DFT results

HSE06 run on Al2O3 layer on the (0001) surface of GaN, O atom (bonded to 3 Al at 1.84 to 1.95 Å; 2.7 Å from the defect's centre; 3.2 Å into the amorphous Al2O3 from the interface at the Ga face (0001) of GaN) at an O vacancy (charge +2; 1.1 Å into the amorphous Al2O3 from the interface at the Ga face (0001) of GaN) in a stack (remark: one small model of the interface; the glass has partly ordered; includes a wider rearrangement of the stack) finished: intrinsic-atomic-orbital (IAO) charge of O (ground state) = -0.88 e
HSE06 run on Si4O5N2/Si(001) stack, O atom (bonded to 2 Si at 1.68 Å with an angle of 145°; 3.7 Å from the defect's centre; 2.7 Å into the amorphous Si4O5N2 from the other interface) at interstitial H (charge +1; 4.9 Å into the amorphous Si4O5N2 from the interface) in a stack (remark: one small model of the interface) finished: intrinsic-atomic-orbital (IAO) charge of O (ground state) = -0.90 e
HSE06 run on HfO2 on Si(110) with an interfacial SiO2 layer, O atom (bonded to 2 Si at 1.63 to 1.64 Å with an angle of 136°; 5.8 Å from the defect's centre; 1.5 Å into the amorphous SiO2 from the SiO2/HfO2 interface nearest the channel's lower face) at interstitial H (charge +1; 0.2 Å into the amorphous SiO2 from the SiO2/HfO2 interface nearest the channel's lower face) in a stack (remark: one small model of the interface) finished: intrinsic-atomic-orbital (IAO) charge of O (ground state) = -0.92 e
HSE06 run on amorphous HfO2 film on amorphous Al2O3, O atom (bonded to 1 H at 1.02 Å and 2 Al at 1.77 to 1.83 Å; bonded to the added H; 4.1 Å into the amorphous Al2O3 from the interface) at interstitial H (charge +1; 4.9 Å into the amorphous Al2O3 from the interface) in a stack (remark: one small model of the interface) finished: intrinsic-atomic-orbital (IAO) charge of O (ground state) = -0.81 e